Simulation summary

r2SCAN+rVV10 run on τ-MnAl, bismuth substituting for manganese (BiMn), sublattice concentration 1/16 finished: density of states within about 0.4 eV of the Fermi level = 0.517 states/eV per atom, spin polarisation near the Fermi level = -29.89 %, net spin moment of the cell = 41.7 μB, largest spin moment on one atom = 3.246 μB
vdW-DF run on intermetallic Hf₂NiCu₃Al₂ (P3m1, #156) (remark: doubtful: it includes the strain energy of another functional's geometry) finished: formation energy = -0.4 eV per atom
r²SCAN run on Ta9VMo6 (Cm), close pair finished: shortest distance between the two V atoms = 2.797 Å
PBEsol run on Au₇AgSn₂Sb₂ (gold silver tin antimonide) (C2/m, #12), neutral antimony vacancy (VSb), 24-atom simulation cell, with respect to the elemental phases (remark: doubtful) finished: formation energy = 0.9 eV
r²SCAN run on BaPt₂GeBi (100) (P2₁/m, #11), 14.3 Å slab finished: density of states within about 0.2 eV of the Fermi level = 0.476 states/eV per atom
TM run on ScTlGeBr6 (P312) (remark: doubtful: it includes the strain energy of another functional's geometry) finished: formation energy = -1.3 eV per atom
r²SCAN run on intermetallic Ti₅Rh₃ (Im3̄m, #229), copper substituting for rhodium (CuRh), sublattice concentration 1/12 finished: substitution energy = 1.7 eV
LDA run on SnZnO₂ (tin zinc oxide) (P1̄, #2), (001) surface plane, 13.3 Å slab finished: calculated band gap = 1.5 eV